Simulation summary

| Compound | Case | Theory | new Sc-N bond length in the product [Å] |
|---|---|---|---|
| NH$_2$/NH-terminated β-Si$_3$N$_4$(0001) (6.0 and 6.0 nm⁻², respectively) | reaction N-H* + ScCp3 → N-Sc(C5H5)2* + CpH (first ligand exchange), 1.50 nm² surface cell | r²SCAN+rVV10 | 2.06 |